Simulation summary

| Crystal | System | Functional | Remark | Cl 2p3/2 BE (vs. E_vac of the adsorbate-free surface, one-point calibration to experiment) [eV] |
|---|---|---|---|---|
| Ge(100)-(2×1) slab with one OH at the same end of every dimer in a row and one H at the opposite end | Cl atom (bonded to Mo; one of 2 alike) of intact adsorbed MoO2Cl2, 0.78 nm⁻² coverage | r2SCAN ΔSCF on r2SCAN+rVV10 geometries | its lab check passed, but had no case like this; less sure, as electrons probably drifted into a level that the hole pulls down | 203.57 |